HSE06 gives Ti2NAs in P63/mmc a density of electronic states g(E) within roughly 0.4 eV on either side of the Fermi level of 0.266 states/eV per atom.
LDA predicts that Y3Sc3SiSe3S2 in P1 has a density of electronic states g(E) within roughly 0.4 eV on either side of the Fermi level of 0.441 states/eV per atom.
PBEsol predicts that a neutral vacant Pt site in Ba2Pt6GaGe in R-3m (30 atoms/cell) has a density of electronic states g(E) within roughly 0.4 eV on either side of the Fermi level of 0.374 states/eV per atom.
HSE06 gives a neutral vacant In site (4-fold site) in In2AlN2As in P3m1 (24 atoms/cell) a density of electronic states g(E) within roughly 0.4 eV on either side of the Fermi level of 0.309 states/eV per atom.
sX-LDA predicts that hexagonal Pt2Si has a density of electronic states g(E) within roughly 0.4 eV on either side of the Fermi level of 0.173 states/eV per atom.
LDA predicts that a Zr-for-Al substitution (site 2 of 2) in D022 VAl3 (dopant: Zr, 16.7%) has a density of electronic states g(E) within roughly 0.4 eV on either side of the Fermi level of 0.645 states/eV per atom.
TM predicts that Mn2Fe3Ge3 in R-3m (remark: doubtful) has a density of electronic states g(E) within roughly 0.4 eV on either side of the Fermi level of 0.591 states/eV per atom, an electron spin polarization in an energy window around EF of 35.34 % and a max. atomic spin moment ms of 2.423 μ_B.
HSEsol predicts that MgZr2Sn in I4/mmm has a density of electronic states g(E) within roughly 0.4 eV on either side of the Fermi level of 0.501 states/eV per atom.
HISS predicts that Rh3Ge2 in P-3m1 (remark: doubtful) has a density of electronic states g(E) within roughly 0.4 eV on either side of the Fermi level of 0.217 states/eV per atom.
r2SCAN+rVV10 gives Zr3SSe4Te in P3m1 (remark: doubtful: the average over energy may be far from the value at the Fermi level itself, and can even change the other way) a density of electronic states g(E) within roughly 0.4 eV on either side of the Fermi level of 0.155 states/eV per atom.
TM predicts that a neutral vacant Al site (12-fold site) in TiPtAl5 in P4/mmm (28 atoms/cell) has a density of electronic states g(E) within roughly 0.4 eV on either side of the Fermi level of 0.431 states/eV per atom.
r2SCAN predicts that PdWP2 in P63/mmc has a density of electronic states g(E) within roughly 0.4 eV on either side of the Fermi level of 0.260 states/eV per atom.